Calculated properties

Ta2WMoC4 (space group Amm2) was studied in DFT-PBE, where its density of states within about 0.4 eV of the Fermi level equals 0.533 states/eV per atom.
The (0 1 0) facet of orthorhombic NiSb2 (nickel diantimonide) (space group No. 58) (15.9-Å-thick slab) was studied in DFT-PBE, where its mean distance to the nearest neighbour equals 2.530 Å, its distance between the film's outermost nuclei equals 14.54 Å and its shortest distance between two atoms equals 2.487 Å.